DFT results

HSE06 ΔSCF on r²SCAN geometries predicts that an O atom (neighbours Ga at 1.89 Å (which has 4 O), Ga at 1.91 Å (4 O), Ga at 1.92 Å (4 O); 1.83 Å from the defect) at an O vacancy holding one H (charge +1; as H on metal; the missing O was bonded to 1 In and 3 Ga; nearest metals Ga at 1.9 Å, Ga at 1.9 Å, Ga at 2.2 Å, In at 2.3 Å and Ga at 3.4 Å) in amorphous InGaO_x (In/Ga = 1/2) (remark: not checked against measurements; a learned potential made the glass; without the cell's charged background, about 0.2 eV higher per unit of positive charge) has an O 1s chemical shift in binding energy, referenced to the average of all O sites in the defect-free film of 1.07 eV.